Co replacing Cu at the (101)[010] STGB in θ-CuAl₂, one solute atom per 0.92 nm²; GGA-PBEsol (remark: not checked against measurements; a lower structure of the clean boundary exists); E_seg at the most stable segregation site, relative to a substitutional site in bulk CuAl₂ (negative if bound): -0.19 eV